Calculated properties

formula	space group	method	formation energy per atom [eV per atom]
ScCo2Ga4 intermetallic	#166	r2SCAN	-0.33
Co3Ni7	C2/m	PET-OMat-S (machine-learned potential)	0.00